tetragonal Ta₅₄B (tantalum boride) [P4/mmm, no. 123], spin-paired calculation
functional: r²SCAN
volume: 17.9 A^3/atom

Ga4Al2O9 [C2/m]
functional: HSE06
formation energy per atom: -2.35 eV atom⁻¹

orthorhombic intermetallic CaPdCu [Pnma, no. 62]
functional: r²SCAN+rVV10
net spin moment: 0.00 μ_B/atom

monoclinic Mg₂CdTe₃ (magnesium cadmium telluride) [Cc, no. 9], (010)-oriented surface
functional: RPBE
E_ads(H) from RPBE: 1.67 eV